DFT results

Compound; Symmetry; System; Method; Remark; Magnetic moment [μB/atom]
Al3Cu4PtRu4; Cm, No. 8; -1% biaxial strain in the (001) plane; PBE; -; 0.05
MnFeCo2Ni4; Pmm2; +3% shear strain between [010] and [001]; PBEsol; -; 1.37
RuMnO3; R3c, No. 161; +1% biaxial strain in the (0001) plane; RPBE; doubtful; 0.60
PdCuNa4F8; P-1, No. 2; -1.6% biaxial strain in the (100) plane; r2SCAN; -; 0.07
MnCdTe2; Pm, No. 6; -; rSCAN; -; 0.00
TiFe2SrO6; P4/mmm, No. 123; -; HSE06; -; 1.00
BaLaCr2O6; Pmn21; -; r2SCAN; -; 0.00
PtNiFe2B4; Pm, No. 6; -1% biaxial strain in the (001) plane; PBEsol; -; 0.06